Calculated properties

ordered Hg0.5Zn0.5Te0.25Se0.75 in No. 5 | perturbation theory (r2SCAN) | ε∞ (AMSET input): 9.4
AgCd2GaSe2S2 in Cm | perturbation theory (r2SCAN) | ε∞ (AMSET input): 6.9
Ca2BiScO6 in No. 14 | perturbation theory (r2SCAN) | ε∞ (AMSET input): 4.4
CuGaTeS in No. 9, temperature: 600, bands: hse06, carriers: electrons, doping: 19 | perturbation theory (r2SCAN) | ε∞ (AMSET input): 9.7
CaSc2Te4 in No. 10 | perturbation theory (r2SCAN) | ε∞ (AMSET input): 8.9
PbCu2O2 in C2/c | perturbation theory (r2SCAN) | ε∞ (AMSET input): 8.0
Al4SnSb2Te in No. 121 | perturbation theory (r2SCAN) | ε∞ (AMSET input): 10.8
PbBiVO5 in P-1 | perturbation theory (r2SCAN) | ε∞ (AMSET input): 5.1
BiSb3Te6 in R3m | perturbation theory (r2SCAN) | ε∞ (AMSET input): 33.3
HgCdS2 in Pna21 | perturbation theory (r2SCAN) | ε∞ (AMSET input): 7.0
CdIn2GeN4 in No. 31, temperature: 300, bands: hse06, carriers: holes, doping: 19 | perturbation theory (r2SCAN) | ε∞ (AMSET input): 7.2
AgMg2AlS4 in No. 121 | perturbation theory (r2SCAN) | ε∞ (AMSET input): 4.4
InSbS3 in No. 11 | perturbation theory (r2SCAN) | ε∞ (AMSET input): 10.4
KBaSb in P-62m | perturbation theory (r2SCAN) | ε∞ (AMSET input): 7.5
Al2TeSe4 in No. 87 | perturbation theory (r2SCAN) | ε∞ (AMSET input): 8.0
wurtzite LaN | perturbation theory (r2SCAN) | ε∞ (AMSET input): 6.6
Mg2ZnO3 in No. 164 | perturbation theory (r2SCAN) | ε∞ (AMSET input): 3.5
CuHg2AlTe4 in I-4, temperature: 900, bands: hse06, carriers: electrons, doping: 19 | perturbation theory (r2SCAN) | ε∞ (AMSET input): 11.4
ZrSnSe4 in No. 44 | perturbation theory (r2SCAN) | ε∞ (AMSET input): 8.8
Ba3Sc(CO3)F7 in Cmcm | perturbation theory (r2SCAN) | ε∞ (AMSET input): 2.5
ordered CuIn0.5Ga0.5Te2 in No. 82 | perturbation theory (r2SCAN) | ε∞ (AMSET input): 11.7
β-NaFeO2-type LiGaS2 | perturbation theory (r2SCAN) | ε∞ (AMSET input): 4.6
ordered SnSe0.5S0.5 in No. 11, temperature: 600, bands: hse06, carriers: holes, doping: 19 | perturbation theory (r2SCAN) | ε∞ (AMSET input): 13.8
SiAsS in P-1 | perturbation theory (r2SCAN) | ε∞ (AMSET input): 6.7